DFT results

We ran r2SCAN on cubic GdMgFeH6 [F-43m, no. 216] and found that its highest vibration at Γ, without the longitudinal shift is 1606 cm⁻¹, its lowest optical vibration is 164 cm⁻¹ and its frequency of H in step with its own copies is 1067 cm⁻¹.